{"formula": "In4N12P6S", "sg": "No. 8", "xc": "r2SCAN", "average Bader charge of In [e]": 1.19, "average Bader charge of P [e]": 3.64, "average Bader charge of N [e]": -2.14, "average Bader charge of S [e]": -0.89}
{"formula": "RbOH·3H2O", "sg": "No. 14", "xc": "r2SCAN+rVV10", "average Bader charge of Rb [e]": 0.90, "average Bader charge of O [e]": -1.31, "average Bader charge of H [e]": 0.62}
{"formula": "C10H9BrO5", "sg": "No. 2", "xc": "r2SCAN+rVV10", "average Bader charge of C [e]": 0.51, "average Bader charge of H [e]": 0.08, "average Bader charge of O [e]": -1.15, "average Bader charge of Br [e]": -0.02}
{"formula": "Mo2O2(PO4)(P2O7)", "sg": "P-1", "xc": "r2SCAN+U", "average Bader charge of Mo [e]": 2.85, "average Bader charge of P [e]": 3.90, "average Bader charge of O [e]": -1.34}
{"formula": "MoRu3", "sg": "No. 44", "xc": "r2SCAN", "average Bader charge of Mo [e]": 0.71, "average Bader charge of Ru [e]": -0.24}
{"formula": "NbNi14Ti", "sg": "No. 123", "xc": "r2SCAN", "average Bader charge of Ti [e]": 1.47, "average Bader charge of Nb [e]": 1.26, "average Bader charge of Ni [e]": -0.20}
{"formula": "La6P4Si", "sg": "No. 63", "xc": "r2SCAN+rVV10", "average Bader charge of La [e]": 1.52, "average Bader charge of Si [e]": -1.97, "average Bader charge of P [e]": -1.79}
{"formula": "RhAuSb6", "sg": "C2/m", "xc": "r2SCAN+rVV10", "average Bader charge of Rh [e]": -0.59, "average Bader charge of Au [e]": -0.63, "average Bader charge of Sb [e]": 0.20}
{"formula": "Al2Zn3", "sg": "No. 70", "xc": "r2SCAN", "average Bader charge of Zn [e]": -0.40, "average Bader charge of Al [e]": 0.59}
{"formula": "CrIr2Ta", "sg": "No. 123", "xc": "r2SCAN", "average Bader charge of Ta [e]": 1.56, "average Bader charge of Cr [e]": 0.90, "average Bader charge of Ir [e]": -1.23}
{"formula": "Zr6MoSb2", "sg": "P-62m", "xc": "r2SCAN", "average Bader charge of Zr [e]": 0.98, "average Bader charge of Mo [e]": -2.22, "average Bader charge of Sb [e]": -1.83}
{"formula": "Ba2CaMnFe2F14", "sg": "C2/c", "xc": "r2SCAN+U", "average Bader charge of Ba [e]": 1.77, "average Bader charge of Ca [e]": 1.70, "average Bader charge of Mn [e]": 1.68, "average Bader charge of Fe [e]": 2.12, "average Bader charge of F [e]": -0.80}
{"formula": "BiIr2O6", "sg": "P-31m", "xc": "r2SCAN", "average Bader charge of Bi [e]": 2.09, "average Bader charge of Ir [e]": 1.90, "average Bader charge of O [e]": -0.98}
{"formula": "LaMgNi2", "sg": "No. 62", "xc": "r2SCAN", "average Bader charge of La [e]": 1.36, "average Bader charge of Mg [e]": 1.39, "average Bader charge of Ni [e]": -1.38}
{"formula": "Cs2Sb2OF10", "sg": "P2/c", "xc": "r2SCAN", "average Bader charge of Cs [e]": 0.96, "average Bader charge of Sb [e]": 3.35, "average Bader charge of O [e]": -1.26, "average Bader charge of F [e]": -0.74}
{"formula": "La2Pd4ZnAs3", "sg": "P-4m2", "xc": "r2SCAN", "average Bader charge of La [e]": 1.63, "average Bader charge of Pd [e]": -0.52, "average Bader charge of Zn [e]": 0.26, "average Bader charge of As [e]": -0.48}